Calculated properties

compound, symmetry, system, theory, surface energy [J/m2]
Na2CdPb, F-43m, "(110) surface, 8.0 Å film", DFT-PBE, 0.35